Calculated properties

r2SCAN predicts that GaTlS2 (space group I4/mcm, #140) (remark: doubtful) has a hole mass (harmonic mean over directions) of 0.762 m_e.
BLYP gives GeSiN2O (space group Cc, #9) (-1% uniaxial strain parallel to [010]) a hole mass (harmonic mean over directions) of 1.971 m_e, an energy relative to the unstrained cell of 0.748 meV/atom and a uniaxial stress, positive in tension of -1.528 GPa.
LDA gives cuprite Cu2O a hole mass (harmonic mean over directions) of 0.285 m_e. As measured, it has a hole mass of 0.58 m_e (cyclotron resonance).
mBJ predicts that Cd3SSeTe (space group Cm, #8) has a hole mass (harmonic mean over directions) of 0.407 m_e.
LDA gives NaLi7O4 (space group R-3m) a hole mass (harmonic mean over directions) of 3.106 m_e.
PW91 predicts that a sheet of Zr3Cl4F2 (-0.75% uniaxial strain in its plane, at right angles to a shortest lattice vector) has a hole mass (harmonic mean over directions) of 0.516 m_e.
LDA gives Mg2CdGeO4 (space group P4mm) (remark: doubtful) a hole mass (harmonic mean over directions) of 1.437 m_e.
r2SCAN gives SnSi2O6 (space group C222, #21) (biaxially strained by +1.5% in the (100) plane) a hole mass (harmonic mean over directions) of 2.070 m_e.
vdW-DF2 gives Zr3GeO8 (space group C2/m, #12) a hole mass (harmonic mean over directions) of 2.051 m_e, a shear modulus (Hill average) of 87.58 GPa, a Young's modulus (Hill average) of 224.2 GPa, a Poisson's ratio (Hill average) of 0.280 and a longitudinal speed of sound in a polycrystal of 7.519 km/s.
WC gives ZrSiO4 (space group Pnc2) (on the lattice of ZrTiO4) (remark: doubtful) a hole mass (harmonic mean over directions) of 2.371 m_e.
PBE gives BeZnSeTe (space group P3m1, #156) a hole mass (harmonic mean over directions) of 0.326 m_e, a shear modulus (Hill average) of 32.51 GPa, a Young's modulus (Hill average) of 81.73 GPa, an elastic constant C11 of 101.3 GPa and an elastic constant C12 of 35.94 GPa.
r2SCAN gives GaCu2ScO4 (space group P-3m1, #164) ((0001)-plane biaxial strain: +3%, cell clamped out of plane) (remark: doubtful) a hole mass (harmonic mean over directions) of 2.830 m_e.
rVV10 predicts that WMo3Se2Te6 (space group Imm2) (remark: doubtful) has a hole mass (harmonic mean over directions) of 1.335 m_e.
mBJ predicts that TiGeSiO6 (space group P2, #3) (-3.6% uniaxial strain parallel to [001]) (remark: doubtful) has a hole mass (harmonic mean over directions) of 3.140 m_e.
WC gives Pb2ZrTiO6 (space group P4/mmm) (remark: doubtful) a hole mass (harmonic mean over directions) of 1.642 m_e.
PBE predicts that Zn6CN2Te (space group Pmn2_1, #31) (biaxially strained by +2.4% in the (100) plane) has a hole mass (harmonic mean over directions) of 1.423 m_e, an energy relative to the unstrained cell of 4.045 meV/atom and a mean in-plane stress, positive in tension of 1.380 GPa.
PBEsol+D3(BJ) gives ScGaO3 (space group R32) (remark: doubtful) a hole mass (harmonic mean over directions) of 1.414 m_e.
PBE predicts that SrKCO3F (space group P-6m2, #187) (+1.5% uniaxial deformation along [0001], cell otherwise fixed) (remark: doubtful) has a hole mass (harmonic mean over directions) of 1.911 m_e.
rev-vdW-DF2 predicts that ordered GeS0.125Se0.875 (space group Cm, #8) (-1.5% uniaxial strain parallel to [010]) (remark: doubtful) has a hole mass (harmonic mean over directions) of 0.395 m_e.
PBEsol predicts that NbTaS5 (space group Pmm2, #25) has a hole mass (harmonic mean over directions) of 1.519 m_e.
PBEsol gives FeY2NaO6 (space group R-3, #148) (remark: doubtful) a hole mass (harmonic mean over directions) of 0.897 m_e.
GLLB-SC predicts that B6P (space group R-3m) has a hole mass (harmonic mean over directions) of 0.609 m_e.
LDA gives AlGaIn2S6 (space group R3, #146) (R3 atomic arrangement with 88% mixed pairs) a hole mass (harmonic mean over directions) of 0.631 m_e.
r2SCAN gives Mg3Cd3Zn2O8 (space group Pmm2) (+3% biaxial strain in the (001) plane) (remark: doubtful) a hole mass (harmonic mean over directions) of 3.328 m_e.
r2SCAN predicts that ordered Ga0.375Al0.625As (space group P3m1, #156) ((11-20)-plane biaxial strain: +2.4%, cell clamped out of plane) has a hole mass (harmonic mean over directions) of 0.210 m_e, an energy relative to the unstrained cell of 14.22 meV/atom and a mean in-plane stress, positive in tension of 4.007 GPa.
LDA gives InB2N3 (space group Amm2, #38) (remark: doubtful) a hole mass (harmonic mean over directions) of 0.659 m_e.
PBEsol predicts that NbBiSr2O6 (space group I4/m, #87) has a hole mass (harmonic mean over directions) of 0.417 m_e.
AM05 predicts that Al3YLa2O9 (space group P-3m1, #164) (+1.6% uniaxial strain parallel to [11-20]) has a hole mass (harmonic mean over directions) of 0.854 m_e.
PBEsol predicts that NbGaC2 (space group P6_3mc, #186) (biaxially strained by +1.5% in the (11-20) plane) (remark: doubtful: the gap is so narrow that the bands may be inverted) has a hole mass (harmonic mean over directions) of 0.776 m_e.
rSCAN predicts that a nanosheet of InSe (+1% uniaxial strain along the shortest lattice vector) has a hole mass (harmonic mean over directions) of 0.634 m_e.
LAK predicts that NbTaNa2O6 (space group Pmm2, #25) (pressurized to 9 GPa) (remark: doubtful) has a hole mass (harmonic mean over directions) of 1.613 m_e.
PBEsol gives Cu2Li2SeTe (space group P4mm, #99) (remark: doubtful) a hole mass (harmonic mean over directions) of 0.292 m_e.